Simulation summary

At the DFT (r2SCAN) level, BaS7 (C2) shows an incompressibility of 14 GPa.
At the G0W0@r2SCAN level, Ni4GeSi7 (P-43m) shows a hot-electron lifetime at 2 eV (G0W0) of 11.1 fs, an electron inelastic mean free path λ at 2 eV in the G0W0 approximation of 7.3 nm, an electron inelastic mean free path λ at 5 eV in the G0W0 approximation of 3.5 nm, a τh at 2 eV (G₀W₀) of 14.2 fs and a hole IMFP at 2 eV (G0W0) of 8.6 nm.
According to r2SCAN+rVV10, CaIn2Se4 (Cccm, #66) has a formation energy of -1.12 eV atom⁻¹.
At the DFT (r2SCAN) level, MnNiAl2 (P4/mmm, #123) shows an average volume per atom of 12.7 A^3/atom.
At the DFT (r2SCAN) level, NdRhSe (P63/mmc, #194) shows a formation energy of -1.31 eV atom⁻¹.
According to DFT (r2SCAN), the (14-50) surface plane of Cs2Rb3KTa2O8 (R3, #146) (remark: perhaps lowered by a distortion) has a specific surface energy of 0.31 J/m².
According to DFT (r2SCAN), Mn6MoO12 (R-3, #148) has a calculated smallest direct band-gap energy Eg,dir of 0.81 eV.
At the Boltzmann transport with scattering in proportion to the density of states (r2SCAN's bands fitted to HSE06's, with spin-orbit coupling) level, CdZn3Sb8 (P21, #4) (temperature: 600, bands: hse06, doping: 19) shows a Seebeck coefficient α at 600 K for 10¹⁹ cm⁻³ electron doping with relaxation time τ ∝ 1/DOS of -442 μV/K and a thermopower at 600 K for 10¹⁹ cm⁻³ hole doping with a scattering rate proportional to the density of states of 246 μV/K.
According to r2SCANh, LiTaSF4 (P4/nmm, #129) has a calculated smallest direct band-gap energy Eg,dir of 5.14 eV, a calculated Eg^SOC of 4.73 eV, a mass density of 4.15 g/cm³ and a formation energy with respect to competing phases of 46 meV per atom.
At the DFT (r2SCAN) level, Sr2Y4Bi3O4Te (P4/mmm, #123) shows an incompressibility of 61 GPa.
At the DFT (r2SCAN) level, AgPdAuO4 (P2/m, #10) shows a calculated E_gap of 0.00 eV.
At the DFT (r2SCAN) level, Ge2SbAsSe2 (P3m1, #156) shows an average volume per atom of 25.6 A^3/atom.
At the DFT (r2SCAN) level, the (101) surface of Ba2PbBiO6 (C2/m) shows a vacuum work function of 3.89 eV.
At the DFT (r2SCAN) level, AlSe (P63/mmc, #194) (carriers: holes, per-atom: 0.1) shows a r2SCAN Tc for p-type doping of 0.1 holes per atom of 3.9 K, a r2SCAN-based critical temperature for superconductivity in anisotropic theory under p-type doping of 0.1 holes per atom of 4.1 K, a r2SCAN λep at a hole doping of 0.1 h⁺/atom of 0.78 and a r2SCAN logarithmically averaged phonon energy ħω_log at a doping of 0.1 holes per atom of 8.0 meV.
At the r2SCAN+rVV10 level, Hg3MoO4 (C2/c, #15) (remark: without LO-TO splitting) shows a highest-frequency Γ mode without LO–TO splitting of 885 cm⁻¹.
According to DFT (r2SCAN), Ni4Al3Si5 (P-43m, #215) has a transparency bandwidth above the lowest plasmon energy of 0.00 eV, a bandwidth of hyperbolic dispersion of 0.00 eV, a chroma C* of 21, a lightness L* of 62, a redness (a*) of -4 and a b* of -20.
At the hybrid DFT (HSE06) level, CsW(O2)F5 (C2, #5) shows a calculated smallest direct band-gap energy Eg,dir of 4.28 eV.
At the r2SCAN+U level, MnAlBO4 (Pnma, #62) (temperature: 300) (remark: without scattering by spins) shows an average κL at 300 K without isotope scattering (r2SCAN+U, phonon BTE) of 8.46 W/(m K).
According to r2SCAN+rVV10, the (211) surface of Sr4Sb2Se (I-42d) (remark: perhaps lowered by a distortion) has a specific surface energy of 0.72 J/m².
According to DFT (r2SCAN), TiW7 (Im-3m, #229) has an intermediate principal plasma energy normalized to the largest of 1, a total solar absorptance of a smooth, flat surface of 37 %, a visible light transmittance of a film 10 nm thick of 19 %, a localized surface plasmon resonance quality factor −ε1/ε2 at 633 nm of 0.13, a reflectivity at 633 nm of 60 % and a difference in %R between polarizations (λ = 633 nm) of 0 points.
At the DFT (r2SCAN) level, Ta3Zn3N (Fd-3m, #227) shows an intermediate principal plasma energy normalized to the largest of 1, a total solar absorptance of a smooth, flat surface of 46 %, a visible light transmittance of a film 200 nm thick of 0.00 %, a localized surface plasmon resonance quality factor −ε1/ε2 at 555 nm of 0.00, a reflectivity at 555 nm of 46 % and a difference in %R between polarizations (λ = 555 nm) of 0 points.
According to DFT (r2SCAN), double perovskite Sr2AlNbO6 has an average volume per atom of 11.8 A^3/atom.
According to DFT (r2SCAN), KAgTa2Si4O14 (P21) has an average volume per atom of 13.8 A^3/atom.
At the DFT (r2SCAN) level, Ba2Sr2NiCrOs2O12 (R-3m) shows a net magnetic moment μ of 0.20 Bohr magnetons per atom.
At the PBE0 level, titanite (CaTiSiO5) (C2/c, #15) shows an optical permittivity ε_opt of 3.78, a lowest zone-centre optical mode frequency of -80 cm⁻¹ and a highest optical phonon frequency for q → 0 including the nonanalytic term of 1021 cm⁻¹.
At the DFT (r2SCAN) level, AgAuI2 (Cc, #9) shows a modulus of elasticity in shear of 5 GPa and a Young's modulus (Y) of 12 GPa.
According to r2SCAN+U, Tl3MoF6 (C2/m, #12) (remark: the magnetic order is undecided) has a largest atomic magnetic moment of 1.74 Bohr magnetons, a μ_0M_s of 0.18 T and an energy change from FM to the most stable non-FM ordering of 0.0 meV per magnetic atom.
According to DFT (r2SCAN), BeAlB4 (P6/mmm, #191) has a net magnetic moment μ of 0.00 Bohr magnetons per atom.
According to r2SCAN+rVV10, Cs8AuTl6In5 (R-3c, #167) has an average volume per atom of 42.6 A^3/atom.
At the r2SCAN+rVV10 level, Lu2AsTe (R-3m, #166) shows a formation energy of -1.59 eV atom⁻¹.
At the DFT (r2SCAN) level, TbFe4As3 (C2/m, #12) shows a mass density of 7.41 g/cm³, a formation energy with respect to competing phases of 115 meV per atom and a N(EF) of 0.36 per eV per atom.
According to Boltzmann equation in the hybrid HSE06, Lu2Mn2O7 (Fd-3m, #227) (temperature: 300) has a phonon ⟨Γ/ω⟩ at 300 K (HSE06, BTE) of 3.11 % and a HSE06 BTE fraction of phonon thermal conductivity arising from intermode tunneling at 300 K of 16.40 %.